CsBaFe4As4 [P4/mmm, No. 123] by r2SCAN meta-GGA => E_form -0.5 eV per atom